crystal  symmetry  system  theory  remark  result
ordered Ga₀.₁₂₅Al₀.₈₇₅N  Cm, No. 8  molybdenum in an interstitial position, ordered phase of the alloy  DD-RSH-CAM  a lower state may be missing; less sure for a partly filled d or f shell; a charge may not be stable; this method missed its lab check  (-2/0) level relative to the valence band maximum 5.79 eV; (-2/0) level's depth below the conduction band minimum 0.20 eV
an O vacancy near the interface of HfO2/SiO2 on Si(110)  -  1.6 Å into the amorphous SiO2 from interface 2, the first interface of SiO2 with HfO2, at a site bonded to 2 Si  HSE06 hybrid DFT  one site in one model; one charge is only metastable; not converged with the cell's size; this method missed its lab check; includes rebonding  configuration coordinate displacement ΔQ for the +2/0 transition 22.0 amu^½ Å
nitrogen substituting for oxygen in amorphous Ga₂O₃  -  -  DD-PBE0  a learned potential made the glass; not checked against measurements, and a related check on crystals missed  standard deviation over sites of the reaction energy for filling the O vacancy from ½N₂ (charge 0 when empty, -1 when filled, Fermi level at the CBM) 0.47 eV; standard deviation over sites of the reaction energy for filling the O vacancy from ½N₂ (charge +2 when empty, -1 when filled, Fermi level at the CBM) 0.79 eV
tBuNH2 adsorbed on bare Ge(100), with buckled dimers (p(2×2))  -  intact molecule, surface coverage 0.78 nm^-2  r2SCAN+rVV10  -  shortest N-Ge bond length between adsorbate and surface 2.11 angstrom; largest change in d(C–N) from the free to the adsorbed molecule 0.035 angstrom
vapor-phase elimination of atomic O from V(O)H₂ to give VH₂  -  -  B2GP-PLYP-D3(BJ)//ωB97X-D3(BJ)  not checked against measurements  ΔE_diss(0 K) 6.62 eV
TaF₅ on the bare p(2×2)-reconstructed Si(100) surface with buckled dimers  -  intact molecule, surface coverage 0.85 nm^-2  ωB97M-V//r2SCAN+rVV10  the same calculation in r2SCAN+rVV10 missed its lab check; partly dissociated, with a bond stretched by over 18%; counts from the monomer, though the vapour can be largely dimers  adsorption energy (negative if bound) -1.92 eV
adsorbate-free Mo (110) facet  -  surface Mo atom (bonded to H and 10 Mo, and to C of the adsorbate; 0.1 Å above the adsorbate-free surface's top heavy atom) beside reacted AlHMe2 (split into CH3Al (on Mo), H (on Mo) and CH3 (on Mo)), adsorbed at an areal density of 0.89/nm²  PBEsol ΔSCF on r2SCAN+rVV10 geometries  its lab check passed, but had no case like this; other products may be lower  Mo 3d5/2 core-level binding energy (CLBE, Fermi-level reference, aligned to one measured peak) 227.79 eV; ΔEB(Mo 3d5/2) relative to the substrate line -0.10 eV
hcp Ru(0001) / 1 atomic plane of hcp Ti(0001) / hcp Ru(0001) junction  -  written from the bottom layer up, lattice-matched with 16:13:16 surface cells, strains up to 1.5%, close-packed rows misoriented by 14° at the lower interface and 14° at the upper  r2SCAN meta-GGA  an idealized interface  interfacial separation between Ti and the overlying Ru 2.14 angstrom; minimum Ti–Ru distance between the Ti and the top Ru 2.37 angstrom
beta-Si₃N₄  -  sodium dopant on a silicon site, defect charge -3, conc. 1E20 cm-3, w/o free-carrier scattering, directional avg.  r2SCAN + T-matrix and Boltzmann transport  this method missed its lab check on dopants that give free carriers; the defect's scattering is probably a little low; this method makes the pure crystal's conductivity far too high  increase in inverse thermal conductivity at 300 K 10 m K/kW
indium zinc oxide (amorphous, 2 In per 1 Zn)  -  H atom (neighbours Zn at 1.72 Å (which has 4 O), In at 2.30 Å (6 O); nearest O at 2.40 and 2.52 Å) with the most spin in its sphere at interstitial H (charge 0; as H on metal; nearest metals Zn at 1.7 Å, In at 2.3 Å, Zn at 2.4 Å, Zn at 2.6 Å and In at 3.2 Å)  HSE06 on r2SCAN geometries  a learned potential made the glass; the structure isn't a minimum in HSE06; this form is never the stable one in HSE06  isotropic part of the ¹H hyperfine tensor 912 MHz; smallest-magnitude eigenvalue of the ¹H hyperfine matrix 910 MHz; ¹H HFCC (intermediate-magnitude principal component) 912 MHz; ¹H HFCC (largest-magnitude principal component) 914 MHz
low-density amorphous structure of InGaZnO₄ at 4.75 grams per cubic centimetre  -  O atom (bonded to 2 In and 1 Zn; 3.59 Å from the defect) at an O vacancy holding one H (charge -1; as H on metal; the missing O was bonded to 1 In, 1 Ga and 1 Zn; nearest metals Zn at 1.6 Å, Ga at 2.0 Å, In at 2.5 Å, Ga at 3.2 Å and Zn at 3.7 Å)  HSE06 on r2SCAN geometries  such values missed their lab check; a learned potential made the glass; metals trap two of the electrons, and in HSE06 such forms are almost never as stable as charge +1  C_Q (e²qQ/h) of ¹⁷O 5.96 MHz
gas-phase reaction Co(acac)(C2H4)2 + H2 → CoH(C2H4)2 + Hacac  -  acac: acetylacetonato  PBE0-D3(BJ)  not checked against measurements; the saddle lies below the separated products; a ground state's spin is unsure; oxidative addition wasn't searched  one-step activation enthalpy at 298 K relative to the separated reactants 103.4 kJ mol⁻¹; activation entropy at 298 K and 1 bar for a single step, relative to separated reactants -103 J/(mol K)